Calculated properties

According to r²SCAN on r²SCAN+rVV10 geometries, Nb-doped 2H-MoS2 (P63/mmc, 12.5% of Mo sites substituted, 2.3×10²¹ cm⁻³) (layered bulk, neutral dopants in a periodic supercell, undoped r2SCAN+rVV10 lattice parameters, without SOC) (remark: not checked against measurements) has a number of free holes per dopant of 1.
At the HSE06 on r²SCAN geometries level, substitutional Si_(1−x)In_x (Fd-3m, x = 3.12%, [In] = 1.5×10²¹ cm⁻³) (without spin-orbit coupling, periodic arrangement of neutral dopant atoms, undoped bulk r2SCAN cell dimensions) (remark: not checked against measurements) shows a number of free holes per dopant of 1 and a theoretical band gap of the undoped host of 1.142 eV.
At the DFT (r2SCAN) level, substitutional Ge_(1−x)Tl_x (Fd-3m, x = 3.12%, [Tl] = 1.4×10²¹ cm⁻³) (periodically repeated neutral dopants, lattice constants fixed at the undoped r2SCAN values, no SOC, L-point conduction band edge) (remark: not checked against measurements) shows a number of free holes per dopant of 1.
According to TASK on r²SCAN geometries, bulk SiGe (F-43m) in which 1.56% of the germanium sites are occupied by boron (impurity density 3.7×10²⁰ cm⁻³) (ordered alloy phase, periodic dopants in the neutral charge state, undoped r2SCAN lattice vectors, spin-orbit effects omitted) (remark: not checked against measurements) has a number of free holes per dopant of 1.
At the TASK on r²SCAN geometries level, bulk InP (F-43m) in which 1.56% of the indium sites are occupied by beryllium (impurity density 3.1×10²⁰ cm⁻³) (ordered neutral dopants, r2SCAN+rVV10 lattice parameters of the pristine host, spin-orbit coupling neglected) (remark: not checked against measurements) shows a number of free holes per dopant of 1.
At the TASK on r²SCAN geometries level, Al-doped Si3Ge (P-4m2, 1.5×10²¹ cm⁻³, 12.5% of Ge sites substituted) (ordered alloy phase, periodic dopants in the neutral charge state, undoped r2SCAN lattice vectors, spin-orbit effects omitted) (remark: not checked against measurements) shows a number of free holes per dopant of 1.
According to TASK on r²SCAN geometries, Si3Ge (P-4m2) doped with aluminum to 2.5×10²⁰ cm⁻³ (0.694% of the silicon sites) (ordered alloy, periodic array of neutral dopants, site beside 2 Si and 2 Ge, at the undoped r2SCAN lattice, site symmetry mm2, no spin-orbit coupling) (remark: not checked against measurements; another form is close in energy, and other methods may prefer it) has a number of free holes per dopant of 1.
At the DFT (r2SCAN) level, bulk SiGe (F-43m) in which 1.56% of the silicon sites are occupied by indium (impurity density 3.7×10²⁰ cm⁻³) (ordered alloy phase, periodic dopants in the neutral charge state, undoped r2SCAN lattice vectors, spin-orbit effects omitted) (remark: not checked against measurements) shows a number of free holes per dopant of 1.
At the DFT (r2SCAN) level, heavily beryllium-doped GaAs (F-43m, 1.4×10²¹ dopant atoms/cm³ on 6.25% of the gallium sites) (without spin-orbit coupling, periodic arrangement of neutral dopant atoms, undoped bulk r2SCAN cell dimensions) (remark: not checked against measurements) shows a number of free holes per dopant of 1.
At the LAK on r²SCAN geometries level, bulk InAs (F-43m) in which 3.7% of the indium sites are occupied by beryllium (impurity density 6.6×10²⁰ cm⁻³) (ordered neutral dopants, r2SCAN+rVV10 lattice parameters of the pristine host, spin-orbit coupling neglected) (remark: not checked against measurements) shows a number of free holes per dopant of 1.
At the HSE06 on r²SCAN geometries level, bulk GaN (P63mc) in which beryllium occupies 6.25% of the gallium positions (impurity density 2.7×10²¹ cm⁻³) (without spin-orbit coupling, periodic arrangement of neutral dopant atoms, undoped bulk r2SCAN cell dimensions) (remark: not checked against measurements) shows a number of free holes per dopant of 1 and a theoretical band gap of the undoped host of 3.199 eV.
According to LAK on r²SCAN+rVV10 geometries, 2H-WS2 (P63/mmc) with V on 4.17% of the W sites (7.7×10²⁰ cm⁻³) (bulk layered crystal, periodic array of neutral dopants, at the undoped r2SCAN+rVV10 lattice, no spin-orbit coupling) (remark: not checked against measurements) has a number of free holes per dopant of 1.
According to HSE06 on r²SCAN geometries, 4H-SiC (P63mc) doped with aluminum to 1.0×10²¹ cm⁻³ (2.08% of the silicon sites) (periodic neutral impurity centers of 3m symmetry, hexagonal site with a first shell of 4 C, pristine r2SCAN lattice vectors, non-SOC calculation) (remark: not checked against measurements; another form is close in energy, and other methods may prefer it) has a number of free holes per dopant of 1.
At the LAK on r²SCAN geometries level, bulk SiGe (F-43m) in which 3.7% of the germanium sites are occupied by boron (impurity density 8.7×10²⁰ cm⁻³) (ordered alloy phase, periodic dopants in the neutral charge state, undoped r2SCAN lattice vectors, spin-orbit effects omitted) (remark: not checked against measurements) shows a number of free holes per dopant of 1.